First-principles data

At the HSE06 level, the (120) surface of Li2FeSiO4 (Pmn21) (ending in Li over FeO, half a plane of O and LiO, from the bulk band edges) shows an ionization potential of 4.61 eV.
According to r²SCAN+rVV10 with HSE06 band edges, Sb on In's site in InAlSb2 (P-4m2) (remark: further charges may be stable) has a transition level ε(+2/+1) measured from the VBM of 0.25 eV, a transition level ε(+2/+1) measured down from the CBM of 1.01 eV, a transition level ε(+1/0) measured from the VBM of 0.65 eV and a transition level ε(+1/0) measured down from the CBM of 0.61 eV.
At the r²SCAN+rVV10 level, the (11-20) surface of AgInSe2 (P3m1) (ending in AgInSe2 over AgInSe2) shows a vacuum work function of 5.09 eV.
At the r2SCAN level, Zr on Hf's site next to a vacancy of Hf in monoclinic HfO2 (P21/c) (remark: Zr_Hf–v_Hf(-4) may not be converged; v_Hf(-4) may not be converged) shows a binding energy for (Zr<sub>Hf</sub>-V<sub>Hf</sub>)[−4] formed from Zr<sub>Hf</sub>[0] + V<sub>Hf</sub>[−4] (positive = bound) of 0.17 eV.
According to r2SCAN, the (111) surface plane of AlZr<sub>3</sub> (Pm-3m, No. 221) (outermost layer AlZr3, subsurface AlZr3) has a vertical relaxation of surface zirconium (negative towards the centre of the slab) of -0.07 Å and a vertical relaxation of surface aluminum (negative towards the centre of the slab) of -0.03 Å.
According to r2SCAN, DyPt2Ge2(1 0 0) (P4/nmm) (DyPt2Ge2-terminated, with DyPt2Ge2 beneath) has a vacuum work function of 4.24 eV.
According to r²SCAN with HSE06 band edges, antisite aluminum on the copper sublattice (Al<sub>Cu</sub>) in Al<sub>3</sub>CuP<sub>2</sub>Se<sub>2</sub> (P-4m2, No. 115) (remark: further charges may be stable) has a transition level ε(+2/0) measured from the VBM of 1.61 eV and a transition level ε(+2/0) measured down from the CBM of 0.30 eV.
At the HSE06 level, a hydrogen interstitial defect (H<sub>i</sub>) in BeGeN<sub>2</sub> (Pna2<sub>1</sub>, No. 33) shows a transition level ε(+1/−1) measured from the VBM of 3.31 eV and a transition level ε(+1/−1) measured down from the CBM of 1.72 eV.
At the r2SCAN level, the (010) surface of FeUSe3 (Cmcm) (ending in half a plane of Fe over Se, from the bulk band edges) shows an ionization potential of 5.68 eV.
According to r²SCAN+rVV10 with HSE06 band edges, Mg on La's site in La3CuSnSe7 (P63) (remark: further charges may be stable) has a zero-phonon line for electron capture in charge state 0 of 1.70 eV, a relaxation energy for electron capture in charge state 0 of 0.31 eV, a peak emission energy E<sub>em</sub> for electron capture at charge 0 (if radiative) of 1.39 eV and an emission linewidth at 300 K for electron capture by the 0 charge state of 0.30 eV.
According to r2SCAN, the (110) surface of NiSi3P4 (I-42m) (ending in NiSiP2 over Si2P2, from the bulk band edges) has an electron affinity χ of 4.84 eV.
According to r2SCAN, GdScO3 (P63/mmc) has an energy above the convex hull of 42 meV per atom, a cohesion energy of 7.07 eV atom⁻¹ and a theoretical density of 5.98 g/cm3. Measurements on GdScO3 (perovskite, Pnma) find a density of 6.638 g/cm³ (from unit-cell volume).